formula  case  theory  remark  result
a-SiO2 slab with 4.1 surface OH per nm²  1,2,4-triazole adsorbed, 1.45 nm² cell, gas at 10 Pa  transition-state theory on HSE06-D3(BJ)//r²SCAN+rVV10  not checked against measurements; one patch of a glass that a learned potential made; the slab has a lower form  log10 of the equilibrium fractional coverage by the intact molecule, ignoring reactions (250 °C) -1.9
bare W(110)  tetrakis(dimethylamido)hafnium adsorbed on a full inhibitor layer of 1,3-diisopropylimidazol-2-ylidene (bound by IiPr → C9H15N2* + ½ H2; 1.3 per nm²), less one molecule per cell,, 1.48 nm² cell, gas at 10 Pa  transition-state theory on r²SCAN+rVV10  not checked against measurements; with estimated vibrations  log10 of the equilibrium fractional coverage by the intact molecule, ignoring reactions (250 °C) 0.0
bare copper(111)  tricarbonyl(2,3-dimethylbutadiene)ruthenium adsorbed on a full inhibitor layer of butylphosphonic acid (bound by BuPO3H2 → PC4H10O3* + ½ H2; 5.4 per nm²), 1.48 nm² cell, gas at 10 Pa  transition-state theory on rev-vdW-DF2//r²SCAN+rVV10  not checked against measurements; with estimated vibrations  log10 of the equilibrium fractional coverage by the intact molecule, ignoring reactions (250 °C) -11.7
amorphous Si3N4 with 4.3 NH2 and 4.3 NH per nm²  bis(cyclopentadienyl)dihydridomolybdenum adsorbed, 1.16 nm² cell, gas at 10 Pa  transition-state theory on optB88-vdW//r²SCAN+rVV10  not checked against measurements; one patch of a glass that a learned potential made; the slab has a lower form  log10 of the equilibrium fractional coverage by the intact molecule, ignoring reactions (250 °C) -4.9
bare TiN(100)  MoF6 adsorbed on a full inhibitor layer of aniline (bound by aniline → C6H6N* + ½ H2; 4.5 per nm²), 1.78 nm² cell, gas at 10 Pa  transition-state theory on r²SCAN+rVV10  not checked against measurements; it binds more strongly between the inhibitors; the adsorbed precursor is ionized, so this holds only at about one per cell; with estimated vibrations  log10 of the equilibrium fractional coverage by the intact molecule, ignoring reactions (400 °C) -3.8
a-HfO2 slab with 6.7 surface OH per nm²  diethyl disulfide adsorbed, 1.19 nm² cell, gas at 10 Pa  transition-state theory on HSE06-D3(BJ)//r²SCAN+rVV10  not checked against measurements; one patch of a glass that a learned potential made  log10 of the equilibrium fractional coverage by the intact molecule, ignoring reactions (250 °C) -0.3
bare Ru(0001)  bis(ethylcyclopentadienyl)ruthenium adsorbed on a full inhibitor layer of 2,2,6,6-tetramethyl-3,5-heptanedione (enol) (bound by Hthd → C11H19O2* + ½ H2; 1.9 per nm²), less one molecule per cell,, 1.57 nm² cell, gas at 10 Pa  transition-state theory on rev-vdW-DF2//r²SCAN+rVV10  not checked against measurements; the inhibitors move aside, over an unknown barrier; with estimated vibrations  log10 of the equilibrium fractional coverage by the intact molecule, ignoring reactions (250 °C) -2.4
amorphous Al2O3 with 7.2 OH per nm²  MoOCl4 adsorbed on a full inhibitor layer of acetic acid (bound by AcOH + OH* → C2H3O2* + H2O; 5.4 per nm²), less one molecule per cell,, 1.11 nm² cell, gas at 10 Pa  transition-state theory on HSE06-D3(BJ)//r²SCAN+rVV10  not checked against measurements; one patch of a glass that a learned potential made; the reference layer relaxed to a lower form; the slab has a lower form; with estimated vibrations  log10 of the equilibrium fractional coverage by the intact molecule, ignoring reactions (400 °C) -4.9
bare molybdenum(110)  tetrakis(dimethylamido)hafnium adsorbed on a full inhibitor layer of acetylacetone (enol) (bound by Hacac → C5H7O2* + ½ H2; 3.3 per nm²), less one molecule per cell,, 1.54 nm² cell, gas at 10 Pa  transition-state theory on r²SCAN+rVV10  not checked against measurements; with estimated vibrations  log10 of the equilibrium fractional coverage by the intact molecule, ignoring reactions (250 °C) -8.1
hydroxylated monoclinic ZrO2(-111), with 4.5 bridging OH per nm², carrying the product of O-H* + MoO2Cl2 → O-MoO2Cl* + HCl  H2 adsorbed, 1.33 nm² cell, gas at 10 Pa  transition-state theory on optB88-vdW//r²SCAN+rVV10  not checked against measurements; the precursor's own reaction is doubtful  log10 of the equilibrium fractional coverage by the intact molecule, ignoring reactions (250 °C) -8.0